Simulation summary

Ba₂Sb₂O₅ (P2₁/c) by DSH -> computed band gap E_g 3.6 eV
kesterite Ag₂ZnSiS₄ by SOGGA -> computed band gap E_g 1.5 eV; vs experiment: Ag2ZnSiS4 (monoclinic, Pc): band gap = 3.28 eV (direct)